With mBEEF, we obtain for a sheet of BiSF (space group P3m1) (2 layers) (remark: doubtful) a VBM depth below vacuum of 7.49 eV.